Calculated properties

1. NaBi3O4I2 (space group Amm2): r2SCAN shortest Bi–O distance 2.23 Å, shortest Na–O distance 2.39 Å, shortest Na–I distance 3.55 Å, shortest Bi–I distance 3.58 Å
2. Cu2 In1 Sc2 (space group #127): r2SCAN dNN(Cu–Cu) 2.51 Å, shortest Sc–Cu distance 2.73 Å, shortest Cu–In distance 2.86 Å
3. Hg1 Li1 Np1 O5 (space group #15): r2SCAN shortest Np–O distance 1.82 Å, shortest Li–O distance 1.97 Å, shortest Hg–O distance 2.00 Å
4. TaNb2C2 (space group R-3m): r2SCAN shortest Nb–C distance 2.18 Å, shortest Ta–C distance 2.24 Å
5. Bi1 Se6 Ti2 (space group #12): r2SCAN+rVV10 shortest Ti–Se distance 2.56 Å, shortest Bi–Se distance 2.85 Å
6. MnPtCu2 (space group P4/mmm): r2SCAN shortest Mn–Cu distance 2.66 Å, shortest Pt–Cu distance 2.66 Å
7. C26H22CuN8O12 (space group #2): r2SCAN+rVV10 shortest O–H distance 1.01 Å, shortest N–H distance 1.02 Å, shortest C–H distance 1.08 Å, shortest C–O distance 1.22 Å, shortest C–N distance 1.33 Å, shortest Cu–N distance 1.98 Å
8. Li3Mn2USe6 (space group C2/m): r2SCAN shortest Mn–Se distance 2.72 Å, shortest Li–Se distance 2.75 Å, shortest U–Se distance 2.76 Å
9. Co5 Ga1 Sc12 (space group #71): r2SCAN dNN(Co–Co) 2.17 Å, shortest Sc–Co distance 2.51 Å, shortest Sc–Ga distance 2.96 Å
10. Au1 Ba1 Ge1 (space group #194): r2SCAN shortest Au–Ge distance 2.58 Å, shortest Ba–Au distance 3.56 Å
11. Cs2PdNp3O12 (space group R-3m): r2SCAN+U shortest Np–O distance 1.98 Å, shortest Pd–O distance 1.98 Å, shortest Cs–O distance 3.31 Å
12. La3 Np1 O7 (space group #2): r2SCAN+U shortest Np–O distance 2.03 Å, shortest La–O distance 2.34 Å
13. Br3 Cl1 Cs2 Hg1 (space group #71): r2SCAN+rVV10 shortest Hg–Cl distance 2.72 Å, shortest Hg–Br distance 2.75 Å, shortest Cs–Br distance 3.58 Å
14. Ca1 Fe1 Mn2 O10 Sr3 (space group #107): r2SCAN+U shortest Mn–O distance 1.86 Å, shortest Fe–O distance 1.90 Å, shortest Sr–O distance 2.38 Å, shortest Ca–O distance 2.42 Å
15. P1 Si1 Ta1 (space group #129): r2SCAN dNN(Si–Si) 2.42 Å, shortest Ta–P distance 2.62 Å
16. C13H11BrN2O (space group #2): r2SCAN+rVV10 shortest H–O distance 1.02 Å, shortest C–H distance 1.08 Å, shortest C–N distance 1.28 Å, shortest C–O distance 1.34 Å, dNN(C–C) 1.38 Å, shortest C–Br distance 1.90 Å